TaV2Pd9 (P-3m1) by HSE → mean density of states in a window of roughly ±0.4 eV centred on EF 0.207 states/eV per atom, spin polarization near EF 23.65 %, maximum local spin moment 2.037 μ_B
V5Pt (C2/m), on the lattice of Ta5Pt by r²SCAN → lowest ω_opt(Γ) (< 0 if imaginary) 61.47 1/cm